DFT results

With harmonic transition-state theory on optB88-vdW//rev-vdW-DF2, we obtain for the reaction AlHF* → AlH* + F* on Ir(111) (remark: the same calculation in rev-vdW-DF2 missed its lab check on barriers; a bond is so stretched that an adsorbate may be little more than its pieces) a log10 of the forward rate constant in s⁻¹ at 200 °C of -12.8, a log10 of the forward rate constant in s⁻¹ at 300 °C of -8.4 and a log10 of the forward rate constant in s⁻¹ at 400 °C of -5.3.

Calculations on AlCl2/Mo(321) with r2SCAN+rVV10//rev-vdW-DF2 (remark: the same calculation in rev-vdW-DF2 missed its lab check; some starts fell apart, so it may be short-lived) yield an E_form (ref. Al(s), HCl(g), H2(g)) of -5.14 eV.

Calculations on the reaction HfCl4 → HfCl3* + Cl* at a full inhibitor layer of butyl(dimethylamino)dimethylsilane (bound by SiMe2(nBu)(NMe2) → SiC8H20N* + ½ H2; 2.0 per nm²), less one molecule per cell, on clean tungsten (110) surface (lateral cell area: 1.48 nm²) with r2SCAN+rVV10 yield a transition-state Bader charge of the reacting W atom of 0.02 e, a transition-state Bader charge of the reacting Hf atom of 1.80 e and a transition-state Bader charge of the reacting Cl atom of -0.69 e.

Calculations on the reaction O(g) → O(surface) on Si0.5Ge0.5(100)-(2×1) precovered with 1 ML H (one per dimer atom), after adsorptive uptake of 3.3 O/nm² (lateral cell area of 1.23 nm²) with RPBE//r2SCAN+rVV10 (remark: r2SCAN+rVV10 missed its lab check on metals; a rebuilt layer, which a real surface needn't reach; one random arrangement of the alloy) yield an integral reaction energy at this coverage, averaged from zero coverage of -6.06 eV.

Calculations on a Ga atom (neighbours O at 1.82, 1.90 and 1.91 Å; H at 1.58 Å; nearest metal Ga at 3.23 Å; 1.58 Å from the defect) at an O vacancy holding two H (charge 0; as two H on metals; the missing O was bonded to 3 Ga; nearest metals Ga at 1.9 Å, Ga at 2.0 Å, Ga at 2.4 Å, Ga at 3.3 Å and Ga at 3.4 Å) in amorphous Ga-Zn oxide (Ga:Zn = 2:1) with DFT (r2SCAN) (remark: such values missed their lab check; a learned potential made the glass) yield a nuclear quadrupole coupling constant C_Q of ⁷¹Ga of -14.9 MHz and a quadrupolar asymmetry parameter ηQ of 0.33.

Calculations on the gas-phase electron-impact dissociative ionization TeI + e⁻ → Te⁺ + I + 2e⁻ with B2GP-PLYP-D3(BJ)//ωB97X-D3(BJ) (remark: not checked against measurements) yield a thermochemical threshold Eth(0 K) of 10.67 eV.

With DFT-PBEsol, we obtain for polar orthorhombic (Pca21) HfO2 with Al on 6.25% of the cation sites and compensating vacancies on 1.56% of the O sites ((111) film at -2% biaxial strain, one quasi-random Hf30Al2O63 cell, single domain, axis 1 the long one and 3 along the polarization as counted from fluorite) (remark: not checked against measurements; the polar phase is strongly distorted) a piezoelectric tensor element e33 of -1.05 C m⁻², a piezoelectric tensor element e31 of -0.38 C m⁻², a piezoelectric tensor element e32 of -1.45 C m⁻², a piezoelectric tensor element e15 of -0.05 C m⁻² and a piezoelectric tensor element e24 of 2.02 C m⁻².

With RPBE//rev-vdW-DF2, we obtain for the reaction RuO(C6H6)* → RuO* + C6H6* on Ru(10-15) (remark: a bond is so stretched that an adsorbate may be little more than its pieces) an ETS − EIS, with the adsorbed reactant as initial state of 0.32 eV.

Calculations on CH2NH on the Ni/Si-terminated (111) surface of NiSi with rev-vdW-DF2 (remark: this method missed its lab check) yield a chemisorption or physisorption energy (negative if bound) of -2.44 eV and a formation energy w.r.t. CH4(g) + NH3(g) + H2(g) of -0.04 eV.

With ωB97M-V//ωB97X-D3(BJ), we obtain for the gas-phase insertion TiCpCl3 + SiH2 → Ti(SiH2Cl)CpCl2 (remark: this method missed its lab check on transition metals' reaction enthalpies) a heat of reaction ΔH at 298 K of -193.0 kJ/mol, a reaction Gibbs energy ΔrG at 100 °C and 1 bar of -129.2 kJ/mol, a reaction Gibbs energy ΔrG at 200 °C and 1 bar of -111.3 kJ/mol, a reaction Gibbs energy ΔrG at 300 °C and 1 bar of -93.3 kJ/mol and a reaction Gibbs energy ΔrG at 400 °C and 1 bar of -75.3 kJ/mol.

With PBEsol on r2SCAN+rVV10 geometries, we obtain for N impurity replacing O at the 180° DW on (010) in the polar o-phase (Pca2_1) of HfO2 (locally Pbca, tetragonal mode reversed, no shift of the polar layers, q = -1, 3-coordinate O site, defect at (0.25, 0.75, 0.25) in the nonpolar parent cell, 53 Å² of wall per defect) (remark: not checked against measurements; uncorrected for its images' field, which can attract the wall) an E_bind (defect–wall, positive when attractive) of 0.049 eV and a magnitude of the defect energy difference between the two domains of 0.000 eV.

With hybrid DFT (HSE06), we obtain for the complex formed by a substitutional carbon impurity at the nitrogen site and a substitutional phosphorus impurity at the silicon site (C_N–P_Si) in β-Si3N4 (charge -1, spin 1/2, on the N site with 3 Si at a mean 1.74 Å, about Cs symmetry, nucleus: N with 1 P at 1.73 Å and 2 Si at 1.73 to 1.75 Å, 1.73 Å from the atom with the most spin) (remark: this charge is never the stable one) a ¹⁴N isotropic hyperfine coupling constant of 10.3 MHz, a nitrogen-14 anisotropic hyperfine parameter (A∥ − a)/2 of 0.71 MHz, a CQ(¹⁴N) of -2.84 MHz, an electric field gradient asymmetry parameter of 0.66, a site spin magnetisation (Voronoi-cell integration) of 0.020 electrons and a PAW-sphere s spin population of the atom of 0.003 electrons.

Calculations on the reaction Hf* + 4 F* + 3 Ga(NMe2)3(g) → Hf vacancy + HfF(NMe2)3(g) + 3 GaF(NMe2)2(g) at a top Hf atom (originally bonded to already come out onto the surface, 6.3 Å from its site, and has 6 F) on fluorinated monoclinic HfO2(-111) surface at a F coverage of 18.3 nm⁻² (reconstructed surface, 1.31 nm² cell) with rev-vdW-DF2//r2SCAN+rVV10 (remark: r2SCAN+rVV10 missed its lab check on which materials etch; the surface has many rebuilt forms, and lower ones may exist; the surface is metastable, as it has a lower form) yield an overall reaction energy per atom removed of 3.47 eV.

Calculations on a Ge atom (bonded to 1 O at 1.78 Å and 3 Ge at 2.42 to 2.50 Å; 0.9 Å into the Ge from the interface) in a stack of SiO2 on (001)-oriented Ge with HSE06 ΔSCF (remark: atoms' shifts narrowly missed their lab check; one small model of the interface) yield a Ge 2p BE shift (reference: mean Ge⁰ peak position inside the Ge layer) of 0.41 eV.

With ωB97M-V//ωB97X-D3(BJ), we obtain for the gas-phase ion-pair formation e⁻ + CuMe → Cu⁺ + CH3⁻ + e⁻ (remark: not checked against measurements) a thermochemical threshold Eth(0 K) of 10.09 eV.

Calculations on dissociative electron attachment to gas-phase CH3CHF2 yielding H⁻ and CHF2CH2 (parent molecule: 1,1-difluoroethane) with B2GP-PLYP-D3(BJ)//ωB97X-D3(BJ) (remark: not checked against measurements) yield a thermochemical threshold Eth(0 K) of 3.85 eV.

With DFT (r2SCAN), we obtain for Si substituting for Al at the (211) twin boundary in θ-CuAl2 (solute coverage 2.71 atoms/nm²) (remark: may include another fault beside the boundary) a minimum Si-Cu distance of 2.39 Å, a minimum Si-Al distance of 2.62 Å, a Bader charge on the silicon solute of -1.08 e and a Δδn (normal expansion, relative to clean GB) of -0.06 Å.

Calculations on a C atom (bonded to H, 2 C and Ru; C-C 1.43 to 1.52 Å, C-Ru 2.16 Å; one of 2 alike) of gaseous (benzene)(1,3-cyclohexadiene)ruthenium (Ru(C6H6)(chd)) (free gas-phase molecule) with RPBE ΔSCF on r2SCAN+rVV10 geometries (remark: its lab check passed, but lacked some of these elements) yield a C 1s BE (vs. E_vac, one-point calibration to experiment) of 289.14 eV and a shift in C 1s core ionisation energy relative to carbon attached to 4 H in CH4 gas of -1.70 eV.

With r2SCAN+rVV10 with HSE06 band edges, we obtain for Mg on Ge's site in α-GeSe [Pnma] (in the growth that favours it most, with chemical potentials relative to the elements of -2.57 eV for Mg and 0 eV for Ge) (remark: not checked against measurements) a ΔEf(q = 0) with the Fermi energy at the VBM of 0.96 eV, a ΔEf(q = -2) with the Fermi energy at the VBM of 3.65 eV and a ΔHf (EF = E_VBM + Eg/2) of 0.96 eV.

Calculations on the Si-Si oxidation step for Si in HCl/H2O2/H2O solution (cluster model: Si(SiH3)2(OH)-SiH3) (3 additional explicit water molecules, 1 M preassociated etchant, stepwise oxidation) with PBE0-D3(BJ)/SMD//B3LYP-D4 (remark: this method missed its lab check; the change with temperature is unreliable) yield a log10 of the pseudo-first-order Eyring rate constant per bond in s⁻¹ at 80 °C and 1 mol/L preassociated etchant of -4.0.

With HSE06 on r2SCAN+rVV10 geometries, we obtain for Ti-site co-substituted α-PbO2-type TiO2 (4 Sc + 4 Ta, 8-f.u. cell) (energetically most favorable arrangement found, stress-free cell (P2/c)) (remark: not checked against measurements; the α-PbO2-type cell's phonons weren't tested) a computed band gap of 5.84 eV.

With r2SCAN with HSE06 band edges, we obtain for the nitrogen interstitial (N_i) in Dy2O3 [Ia-3, No. 206] (best-case growth conditions for incorporation, μ_N = -1.03 eV with the elemental standard state as zero) (remark: a lower state may be missing; the guest may have taken a host atom's site; the guest's 4f shell is frozen; not checked against measurements) a ΔEf(q = -3) with the Fermi energy at the VBM of 14.68 eV.

Calculations on a surface F atom (bonded to Ga; level with the surface's top heavy atom; one of 4 alike) of fluorinated β-Ga2O3(010), with 2.9 terminal F and 8.7 bridging F per nm² with r2SCAN+rVV10 (remark: the surface is metastable, as it has a lower form) yield a r(F-Ga) of 1.74 Å.

Calculations on HfCl4 adsorbed on a full inhibitor layer of butanethiol (bound by BuSH + OH* → C4H9S* + H2O; 3.1 per nm²), less one molecule per cell, on amorphous Ta2O5 with 4.7 OH per nm² (1.27 nm² cell) with r2SCAN+rVV10 (remark: not checked against measurements; includes a rearrangement of the surface; one patch of a glass that a learned potential made; the slab has a lower form) yield an adsorption energy of the intact molecule, negative when bound of -1.81 eV.

Calculations on the reaction CH2CHNH2* → CHCHNH2* + H* on Si-terminated NiSi2(111) with optB88-vdW//rev-vdW-DF2 (remark: the same calculation in rev-vdW-DF2 missed its lab check) yield an ETS − EIS, with the adsorbed reactant as initial state of 1.31 eV and a transition-state energy relative to the gas-phase reactant of 0.22 eV.

Calculations on the aqueous conversion of [Ba(NH3)(H2O)8]²⁺ (capped square antiprismatic, singlet) to [Ba(NH3)(H2O)7]²⁺ (square antiprismatic, singlet) (balanced with H2O(l)) with r2SCAN-D4/SMD//B3LYP-D4 with no outer waters (remark: not checked against measurements) yield a standard Gibbs energy difference (products − reactants) at 25 °C of -8.4 kJ/mol.

With ωB97M-V/SMD//B3LYP-D4 with 12 explicit outer waters, we obtain for [WO(C6H6O7)(OH)2](aq) (octahedral, singlet, ligand bound by 1 alcohol O and 2 carboxyl O, protonated at carboxyl O ×2; ligand, in any protonation state: citrate) a combined IAO charge of all outer-sphere H2O molecules of 0.26 e.

Calculations on the reaction [C2H5O]* + Hf(NMe2)4 → NMe2* + [C2H5O]Hf(NMe2)3 (Hf(NMe2)4 = tetrakis(dimethylamido)hafnium) at a full inhibitor layer of ethanol (bound by EtOH + OH* → C2H5O* + H2O; 5.9 per nm²) on amorphous HfO2 with 6.7 OH per nm² (1.19 nm² cell, gas at 10 Pa) with transition-state theory on rev-vdW-DF2//r2SCAN+rVV10 (remark: not checked against measurements; from a constrained structure, not a true saddle; one patch of a glass that a learned potential made; with estimated vibrations) yield a log10 of the net turnover frequency in s⁻¹ at 150 °C, neglecting competing reactions of -32.5, a log10 of the net turnover frequency in s⁻¹ at 250 °C, neglecting competing reactions of -27.8 and a log10 of the net turnover frequency in s⁻¹ at 350 °C, neglecting competing reactions of -24.6.

With DFT (r2SCAN), we obtain for an O vacancy occupied by a single H atom in amorphous In-Ga-Zn-O (In:Ga:Zn = 4:1:1) (+1 charge state, H–In bond lengths 1.85 Å and 2.19 Å, shortest H···O distance 2.61 Å) (remark: a learned potential made the glass; this method's wavenumbers just missed their lab check) a maximum harmonic vibrational wavenumber of H of 1332 cm⁻¹ and a QB(H) of -0.46 e.

Calculations on tetragonal (P42/nmc) Hf0.5Zr0.5O2 with Ga on 6.25% of the cation sites and Ta on 6.25% of the cation sites (stress-free, one quasi-random Hf14Zr14Ga2Ta2O64 cell) with r2SCAN+rVV10 (remark: the tetragonal cell is distorted, and is tetragonal only on average) yield an effective coordination number (ECN) of Ta of 6.1, a d_mean(Ta), bond length of 2.021 Å, an effective coordination number (ECN) of O of 3.1 and a d_mean(O), bond length of 2.103 Å.

Calculations on a substitutional yttrium impurity at the germanium site (Y_Ge) in rutile GeO2 [P4_2/mnm, No. 136] (most stable configuration of each charge state) with DD-r2SCAN (remark: the supercell may bias an open shell's anisotropy; not checked against measurements) yield a slope of the defect formation energy versus biaxial strain in the (001) plane (tensile positive) for charge state 0 of -291 meV/% and a ∂E_form/∂ε for [100] uniaxial loading with free lateral relaxation, tensile strain positive, charge 0 of -76 meV/%.

With r2SCAN-D4//ωB97X-D3(BJ), we obtain for dissociative electron attachment to gas-phase TaFCl yielding Cl⁻ and TaF (remark: not checked against measurements; a ground state's spin is unsure) a thermochemical threshold Eth(0 K) of 1.83 eV.